Computed values

According to DFT-r2SCAN, orthorhombic Y3Ga2Al3 (Cmcm, orthorhombic) has a mean Bader charge (Y) of 1.47 e, a mean Bader charge (Ga) of -1.94 e and a mean Bader charge (Al) of -0.17 e.
According to r2SCAN+rVV10, triclinic C26H24Cl6Ga2P2 (P-1, triclinic) has a field gradient Vzz (Ga) of -1.04 ×10²¹ V/m², a field gradient's asymmetry (Ga) of 0.70, a quadrupole coupling size (Ga) of 4.31 MHz, a highest NQR line (Ga) of 2.33 MHz, a field gradient Vzz (P) of -4.78 ×10²¹ V/m² and a field gradient's asymmetry (P) of 0.31.
According to r2SCAN shifted to the HSE06 gap, InGaMoO6 (P42nm) has a computed onset above band gap of 0.70 eV, an onset of direct absorption at 10 per μm of 3.52 eV, a direct absorption at 589 nm of 0.00 per μm and an efficiency of an ideal solar cell 0.5 μm thick by direct absorption of 3.0 %.
According to DFT-r2SCAN, TiSnSe2 (P63/mmc) has a mean Bader charge (Ti) of 1.58 e, a mean Bader charge (Sn) of 0.37 e and a mean Bader charge (Se) of -0.97 e.
At the DFT-HSE06 level, orthorhombic NaCuSe2 (Pnnm, orthorhombic) shows a computed band gap of 0.9 eV.
At the DFT-r2SCAN level, monoclinic SiO2 (silica) (C2/c, monoclinic) shows a formation energy of -3.0 eV per atom. Experiment gives SiO2 (low quartz (α-quartz), P3121) a formation enthalpy of -910.9 kJ/mol (298 K).
According to DFT-r2SCAN, Mn2CuAl (P4mm) has a mean interband ε2 from 800 to 2500 nm of 40.
According to r2SCAN+U, Na2Ca2NpO6 (C2/m) has an energy above hull of 57 meV/atom and a density of 4.65 g/cm³.
At the DFT-r2SCAN level, orthorhombic Gd2CuSi3 (Fmmm, orthorhombic) shows a plasma frequency of 2.42 eV, a rms Fermi velocity of 4.19 ×10⁵ m/s, a resistivity times mean free path of 37.8 ×10⁻¹⁶ Ω m², a lowest plasma frequency of 2.17 eV, a highest plasma frequency of 2.62 eV and a resistivity times mean free path along best axis of 32.6 ×10⁻¹⁶ Ω m².
At the r2SCAN+rVV10 shifted to the HSE06 gap level, KNaAgCl3 (P21/m) shows an onset of direct absorption at 1 per μm of 4.01 eV, a computed onset above band gap of 0.09 eV, an onset of direct absorption at 10 per μm of 6.39 eV, a direct absorption at 589 nm of 0.00 per μm and an efficiency of an ideal solar cell 0.5 μm thick by direct absorption of 0.0 %.
At the r2SCAN+U level, monoclinic Ca4MnFe3O10 (P2_1/c, monoclinic) shows a distance to the next valence band of its spin of 0.11 eV.
At the DFT-r2SCAN level, Ag6SiO4(SeO4) (I41/amd) shows a permittivity at 633 nm (ε1) of 6.0 and a permittivity at 633 nm (ε2) of 0.74.
According to DFT-r2SCAN, hexagonal TaVB4 (P6/mmm, hexagonal) has a states at Fermi level with spin-orbit coupling of 0.35 per eV per atom and a cohesive energy with spin-orbit coupling of 6.88 eV/atom.
At the DFT-r2SCAN level, monoclinic RhV3O9 (C2/c, monoclinic) shows a distance to the next valence band of 0.06 eV.
At the DFT-r2SCAN level, triclinic BaBiVO5 (P-1, triclinic) shows a quadrupole coupling size (Bi) of 785 MHz, a highest NQR line (Bi) of 129 MHz, a field gradient Vzz (V) of 2.15 ×10²¹ V/m², a field gradient's asymmetry (V) of 0.71, a quadrupole coupling size (V) of 2.71 MHz and a highest NQR line (V) of 0.549 MHz.
According to r2SCAN+rVV10, trigonal IrSF (P3m1, trigonal) has an energy above hull of 23 meV/atom, a cohesive energy of 4.83 eV/atom, a density of 8.85 g/cm³ and a formation energy with spin-orbit coupling of -0.965 eV/atom.